| compound | space group | theory | result |
|---|---|---|---|
| C20H10Cl2N2O2 (dichloroquinacridone) | P-1 | r²SCAN+rVV10 | electrons per atom (filled shells, C 2p) 2.6; band centre from the valence band top (filled shells, C 2p) -5.68 eV; electrons per atom (filled shells, H 1s) 0.6; band centre from the valence band top (filled shells, H 1s) -6.96 eV; electrons per atom (filled shells, O 2p) 4.7; band centre from the valence band top (filled shells, O 2p) -3.73 eV |
| Y4RhIr | C2/c | r2SCAN meta-GGA | electrons per atom (filled shells, Y 4d) 2.0; band centre from the Fermi level (filled shells, Y 4d) -2.07 eV; electrons per atom (filled shells, Rh 4d) 8.4; band centre from the Fermi level (filled shells, Rh 4d) -2.79 eV; electrons per atom (filled shells, Ir 5d) 8.1; band centre from the Fermi level (filled shells, Ir 5d) -2.79 eV |